Task: estimate the HSE12 result for a 2D sheet of PbClI in P3m1 (2 layers thick) (remark: doubtful).
Answer: IP 7.36 eV

Q: What does PBEsol give for the Ni-Cu-Sn compound Ni3CuSn3 in Cm?
A: The formation energy is -0.14 eV/atom.

Task: estimate the r²SCAN result for a neutral Hg-on-Cl antisite (site 2 of 3) in Hg2AsCl2 in C2/m (40-atom cell).
Answer: computed largest gap near E_F 1.460 eV and computed gap between the highest occupied and lowest unoccupied levels 0.000 eV

Q: What does SevenNet-l3i5 (machine-learned potential) give for the (0001) surface plane of Ta-Zn compound TaZn3 in P6_3/mmc (6.7 Å thin film)?
A: The surface energy σ is 1.30 J m-2.